DFT results

formula & case & method & remark & log10 of the equilibrium fractional coverage of the molecular (non-dissociated) precursor state at 250 °C, ignoring its reactions \\
\hline
non-crystalline SiO$_2$ with 4.1 surface OH groups per square nanometer & dimethylbis(methylcyclopentadienyl)hafnium adsorbed on a full inhibitor layer of (dimethylamino)trimethylsilane (bound by SiMe3(NMe2) + H* → SiC3H9* + C2H7N; 2.8 per nm²), 10 Pa gas pressure, 1.45 nm² cell & transition-state theory on optB88-vdW//r2SCAN+rVV10 & not checked against measurements; one patch of a glass that a learned potential made; the slab has a lower form; with estimated vibrations & -6.9 \\